According to PBEsol ΔSCF on r2SCAN+rVV10 geometries, a Si atom (in SiH2; bonded to 2 H, and to O of the surface) of the adsorbed product of the step O-SiH2(NEt2)* + H → O-SiH2* + HNEt2 (earlier: SiH2(NEt2)2 binds at O-H and loses NEt2 as HNEt2) on α-cristobalite SiO2(101) with 4.9 single silanols per nm² (coverage 0.61 per nm²) (remark: not checked against measurements; the product may have lower forms) has a core-level Si 2p3/2 binding-energy shift (relative to Si bonded to 2 H and 2 N in gaseous SiH2(NEt2)2) of 1.46 eV.
At the RPBE ΔSCF on r2SCAN+rVV10 geometries level, a Si atom (in C2H6Si; bonded to 2 C, and to 3 Ru of the surface) of the adsorbed product of the step SiMe3* → SiMe2* + Me* (earlier: SiMe3(NMe2) dissociates at its bond to NMe2) on clean Ru(0001) (adsorbate coverage of 0.99 per nm²) (remark: not checked against measurements; the product may have lower forms) shows a core-level Si 2p3/2 binding-energy shift (relative to Si bonded to N and 3 C in gaseous SiMe3(NMe2), after adding the adsorbate-free surface's work function) of -1.77 eV.
At the r2SCAN ΔSCF on r2SCAN+rVV10 geometries level, a Si atom (in CH3Cl2Si; bonded to C and 2 Cl, and to O of the surface) of reacted SiMeCl3 (split into CH3Cl2Si (on O) and Cl (with no bond to the surface)) on amorphous Al2O3 with a surface OH density of 7.2 nm⁻² (adsorbate coverage of 0.90 per nm²) (remark: not checked against measurements; one small patch, and a learned potential made the glass; the surface is metastable, as it has a lower form; other products may be lower) shows a core-level Si 2p3/2 binding-energy shift (relative to Si bonded to C and 3 Cl in gaseous SiMeCl3) of -1.53 eV, an initial-state part of the Si 2p3/2 shift (relative to Si bonded to C and 3 Cl in gaseous SiMeCl3) of -0.90 eV and a final-state (screening) part of the Si 2p3/2 shift (relative to Si bonded to C and 3 Cl in gaseous SiMeCl3) of -0.63 eV.